First-principles data

Formula  Space group  Method  Result
GeO  Pnma  r2SCAN+rVV10  volume 15.4 Å³/atom
Ti6VMn6Fe2Ga2Si  C2/m  DFT-r2SCAN  bulk modulus 108 GPa
CrCl2  Pnnm  DFT-HSE06  calculated band gap 3.50 eV
HfNiH3  Cmcm  DFT-r2SCAN  volume 7.6 Å³/atom
TiVSiO5  C2/c  r2SCAN+U  largest atomic moment 2.04 μB; magnetisation 0.00 T; lead of parallel spins over the best other order -39 meV per magnetic atom
Cs6GaSb3  P2_1/m  r2SCAN+rVV10  bulk modulus 15 GPa
TaSiN3  Cc  DFT-r2SCAN  energy of formation -1.23 eV/atom
Ba3B2  P4/mmm  DFT-r2SCAN  volume 40.8 Å³/atom
AlV8N9  R-3m  DFT-r2SCAN  volume 8.4 Å³/atom
LiNbO3-type FeInO3  R3c  DFT-HSE06  calculated least direct gap 3.77 eV
Sn2VO4F  P2_1  r2SCAN+rVV10  volume 13.3 Å³/atom
HfTi2O5  C2/c  r2SCAN+U  density 6.23 g/cm³; energy above competing phases 41 meV/atom